Task: estimate the r²SCAN+U result for Ho3Ni2O9Ta (P21/c).
Answer: density 9.08 g cm⁻³ and E_hull (compound itself excluded from the hull) 29 meV per atom

Q: What does r2SCAN meta-GGA give for Ba2AgF8 (Immm)?
A: The highest magnetic moment on any atom is 0.47 Bohr magnetons, the J_s is 0.00 T and the energy of the lowest non-ferromagnetic order relative to the ferromagnetic state is -1 meV per magnetic atom.

Task: estimate the r²SCAN+rVV10 result for the (0001) As2CaIn4Sb2Sr surface (P-3m1).
Answer: E_surf 0.86 J/m²

Q: What does TASK give for orthorhombic germanium selenide?
A: The calculated VBM–CBM gap is 1.46 eV.
Experiment gives it a band gap of 1.16 eV (orthorhombic).